{"formula": "K2Cd3SnP4", "sg": "Cm", "xc": "PET-MAD-S 1.6+D3(BJ) (machine-learned potential)", "formation energy [eV per atom]": -0.39}
{"formula": "VPd7", "sg": "I4/mmm", "case": "(100)-oriented surface, 7.7 Å thick layer", "xc": "HSE06", "workfunction [eV]": 4.91}
{"formula": "CaNi2Ga2", "sg": "P4/nmm", "case": "(100)-oriented surface, 4.1 Å thick layer", "xc": "HSE06", "remark": "doubtful: it includes the strain energy of another functional's geometry", "γ_surf [J/m^2]": 0.99}
{"formula": "Sc3Rh", "sg": "Pnma", "case": "(010)-oriented surface, 4.2 Å thick layer", "xc": "HSE06", "near-Fermi-level density of states (DOS, window half-width ≈ 0.2 eV) [states/eV per atom]": 0.540}
{"formula": "Ca6Ge2O", "sg": "P21/c", "case": "F on the O site, substitution level 1/4", "xc": "PBEsol", "substitution energy [eV]": 1.03}
{"formula": "Sr2Nb2O7", "sg": "C2/m", "case": "(110)-oriented surface, 16.9 Å thick layer", "xc": "r2SCAN", "EA [eV]": 2.08}
{"formula": "WRhPtNi", "sg": "I-4m2", "case": "neutral Ni-on-W antisite, 32-atom cell", "xc": "LDA", "near-Fermi-level density of states (DOS, window half-width ≈ 0.4 eV) [states/eV per atom]": 0.888}
{"formula": "BiAlTe3", "sg": "P21/m", "case": "(110) surface, 11.1 Å film", "xc": "r²SCAN+D3(BJ)-ATM", "EA [eV]": 4.22}
{"formula": "LaLu3Ni4Sn2", "sg": "Amm2", "xc": "r2SCAN", "calculated density [g/cc]": 9.691, "average nearest-neighbour interatomic distance [Å]": 2.680, "a [Å]": 3.618, "b lattice parameter [Å]": 10.49, "cell parameter along the c axis [Å]": 10.26, "mean separation ⟨d⟩ between lanthanum and its 6 closest neighbors [Å]": 2.864}
{"formula": "Pb6HfO8", "sg": "Fm-3m", "xc": "PBEsol", "formation energy [eV per atom]": -1.50}
{"formula": "Ni6In2SnSb", "sg": "Pmm2", "case": "neutral In-site vacancy (site 1 of 2), 30-atom supercell", "xc": "r2SCAN", "average outward breathing displacement of the defect's nearest neighbours [Å]": 0.055, "maximum host-atom displacement Δr_max [Å]": 0.492}
{"formula": "CaY2Au3", "sg": "P4/mmm", "case": "Ni on the Au site (14-fold site), substitution level 1/12", "xc": "r2SCAN", "a [Å]": 3.583, "cell parameter along the c axis [Å]": 10.75, "average distance from the dopant site to its 14 nearest neighbors [Å]": 3.253, "relative change in mean atomic volume [%]": -1.252}
{"formula": "Sr2RuGa3", "sg": "P63/mmc", "case": "(10-10) surface, 9.9 Å film", "xc": "HSE06", "workfunction [eV]": 2.28}
{"formula": "LiVO2", "sg": "I41/amd", "case": "neutral O-site vacancy, 32-atom supercell", "xc": "r2SCAN", "near-Fermi-level density of states (DOS, window half-width ≈ 0.4 eV) [states/eV per atom]": 0.354, "total spin moment ms of the cell [μB]": 0.030, "largest single-site spin moment (m_max) [μB]": 1.592}
{"formula": "HfZrVS6", "sg": "R3", "case": "neutral vanadium on the Hf site, 36-atom supercell", "xc": "r²SCAN+D3(BJ)", "average outward breathing displacement of the defect's nearest neighbours [Å]": -0.109, "maximum host-atom displacement Δr_max [Å]": 0.164}
{"formula": "TaCl4", "sg": "C2/m", "xc": "DD-PBE0", "calculated maximum bandgap in the neighbourhood of the Fermi energy [eV]": 2.898, "calculated electronic gap between occupied and empty levels [eV]": 2.898}
{"formula": "Pt7AlGe2", "sg": "I4/mmm", "case": "(100) surface, 7.9 Å film", "xc": "HSE06", "workfunction [eV]": 5.14}
{"formula": "Ca2Cu3O5", "sg": "Cmmm", "case": "(100)-oriented surface, 3.8 Å thick layer", "xc": "HISS", "remark": "doubtful: it includes the strain energy of another functional's geometry", "γ_surf [J/m^2]": 1.16}
{"formula": "TiNb2N3", "sg": "P-6m2", "xc": "HSEsol", "near-Fermi-level density of states (DOS, window half-width ≈ 0.4 eV) [states/eV per atom]": 0.298}
{"formula": "ScFe2SiC", "sg": "Cmcm", "xc": "r2SCAN", "calculated energy band gap [eV]": 0.00}
{"formula": "Al8P5Bi2As", "sg": "Pm", "xc": "HSE06", "energy relative to the composition-weighted average of Al8P5As3 and Al8P5Bi3 in their Pm forms [meV atom⁻¹]": 11.42}
{"formula": "Y4Ga2O", "sg": "I4/mmm", "xc": "BEEF-vdW", "near-Fermi-level density of states (DOS, window half-width ≈ 0.2 eV) [states/eV per atom]": 0.516}
{"formula": "PbS", "sg": "P21/m", "case": "(010)-oriented surface, 4.0 Å thick layer", "xc": "WC", "EA [eV]": 3.10, "measured": "PbS (Fm-3m): electron affinity 4.6 eV (300 K)"}
{"formula": "Ag3Al5", "sg": "P-4m2", "case": "Zn on the Ag site (next to 4 Ag and 8 Al), substitution level 1/12", "xc": "HSE06", "remark": "doubtful", "near-Fermi-level density of states (DOS, window half-width ≈ 0.4 eV) [states/eV per atom]": 0.323}
{"formula": "Ba2SrSi3O9", "sg": "R-3m", "xc": "HSE06", "volume per atom [Å3/atom]": 11.4}
{"formula": "Fe2CoNi2", "sg": "R-3m", "case": "(10-11)-oriented surface, 8.5 Å thick layer", "xc": "LDA (VWN)", "remark": "doubtful: the cells may differ in a second way, such as a distortion that only some of them made, so their differences needn't come from the stated change", "near-Fermi-level density of states (DOS, window half-width ≈ 0.2 eV) [states/eV per atom]": 1.119}
{"formula": "Mg3CdZn2O6", "sg": "Pmm2", "case": "Hg on the Zn site (site 1 of 2), substitution level 1/8", "xc": "r2SCAN", "substitution energy [eV]": 2.94}
{"formula": "Au3SnBi3", "sg": "R-3", "xc": "LDA", "near-Fermi-level density of states (DOS, window half-width ≈ 0.4 eV) [states/eV per atom]": 0.466}
{"formula": "CdAs2", "sg": "P41212", "xc": "HSE06", "formation energy [eV per atom]": -0.16, "measured": "CdAs2 (I4122): formation enthalpy -4.2 kcal/mol (298 K)"}
{"formula": "Cs2ReFBr5", "sg": "I4mm", "case": "(100)-oriented surface, 3.7 Å thick layer", "xc": "r2SCAN", "remark": "not the ground state", "ionization potential (IP) [eV]": 5.68}
{"formula": "ringwoodite (Mg2SiO4)", "case": "Co on the Mg site, substitution level 1/16", "xc": "r2SCAN", "calculated maximum bandgap in the neighbourhood of the Fermi energy [eV]": 2.599, "calculated electronic gap between occupied and empty levels [eV]": 0.000, "measured": "undoped Mg2SiO4 (forsterite, Pnma): optical gap 7.5 eV (single crystal, onset of absorption, possibly excitonic, band gap may be higher, optical transmission)"}
{"formula": "Zr4CoPd", "sg": "P4/mcc", "xc": "optPBE-vdW", "near-Fermi-level density of states (DOS, window half-width ≈ 0.4 eV) [states/eV per atom]": 1.161}